First-principles data

Compound  Symmetry  Functional  Volume per atom [Å^3/atom]
RbTlAu2I4 (rubidium thallium gold iodide)  I222, No. 23  r²SCAN+rVV10  38.0
Y-Cu-Zn compound Y2Cu5Zn5  Pmmm, No. 47  DFT (r2SCAN)  15.5